| crystal | symmetry | system | method | remark | binding energy (positive for attraction) [eV] |
|---|---|---|---|---|---|
| Cu | Fm-3m | Co-Ti pair (Co on Cu's site and Ti on Cu's site), 108-site supercell, 2.48 Å apart, on lattice sites 2.53 Å apart, sharing 4 host neighbours, antiparallel moments | RPBE on rescaled r²SCAN geometries | the same calculation in r2SCAN missed its lab check on indium's pairs in Cu and Ag; the functionals find different magnetic states | 0.385 |
| Ru | P63/mmc | B-O pair (interstitial B and interstitial O), 96-site supercell, 2.44 Å apart, sharing 2 host neighbours, B beside 6 Ru, O beside 4 Ru | r2SCAN meta-GGA | not checked against measurements; may not be converged with the cell's size | -0.251 |